First-principles data

Task: estimate the r2SCAN+rVV10 result for amorphous Si38Ca35B27 oxynitride with 19% N (remark: a learned potential made the glass).
Answer: mean bond length 1.983 Å and formation energy -2.66 eV/atom

Q: What does r2SCAN+rVV10 give for amorphous Si56Ba34B10 oxide (remark: a learned potential made the glass)?
A: The mean bond length is 2.194 Å and the formation energy is -3.08 eV/atom.